compound  symmetry  case  functional  remark  result  experiment
PtIrGe2  Pmc21, No. 26  +1.6% biaxial strain in the (001) plane  GGA-PBEsol  -  density of states within about 0.2 eV of the Fermi level 0.166 states/eV per atom; energy relative to the unstrained cell 6.747 meV/atom; mean in-plane stress, positive in tension 4.329 GPa  -
AuAsTe2  P3m1  -  LDA  -  theoretical smallest direct gap 0.166 eV  -
lithium arsenide  P63/mmc, No. 194  -  GGA-PBEsol  -  lowest optical phonon at the zone centre (negative if imaginary) 83.53 cm⁻¹; mean electronic relative permittivity 7.598; long-wavelength refractive index (mean over directions) 2.756  refractive index 2.28 (at 589 nm)
Mo2TiVO8  Pmmm, No. 47  -  GGA-PBE  doubtful: the cells may be in different spin or electronic states, so their differences needn't come from the stated change  density of states within about 0.4 eV of the Fermi level 0.524 states/eV per atom  -
γ-MoC  P-6m2  at 3 GPa  GGA-PBE  -  volume 10.3 Å³/atom  -
Mo4S5Se3  Cm, No. 8  -3.6% biaxial strain in the (100) plane  PBE+D3(BJ)  -  theoretical smallest direct gap 1.100 eV  -
HfNbO4  P21/m  -  GGA-PBEsol  -  volume 10.9 Å³/atom  -
aluminum chloride  -  freestanding sheet, -1% biaxial strain in its plane  HSE06@PBE  -  theoretical smallest direct gap 7.120 eV  -